DFT results

compound & method & remark & thermochemical threshold at 0 K [eV] \\
\hline
gas-phase dissociative electron attachment e⁻ + IrCp(C2H4)(CO) → IrCp(CO)⁻ + C2H4 & r2SCAN-D4//ωB97X-D3(BJ) & not checked against measurements & 1.02 \\
gas-phase dissociative electron attachment e⁻ + PH2(OtBu) → PH2⁻ + OtBu & r2SCAN-D4//ωB97X-D3(BJ) & not checked against measurements & 1.94 \\
electron-impact fragmentation of WHF$_{5}$ gas into the cation WF$_{5}$⁺ and the atomic anion H⁻ & r2SCAN-D4//ωB97X-D3(BJ) & not checked against measurements & 10.26 \\
gas-phase dissociative ionization e⁻ + TiCpH → TiCp⁺ + H + 2 e⁻ & CCSD(T)//ωB97X-D3(BJ) & not checked against measurements & 8.78 \\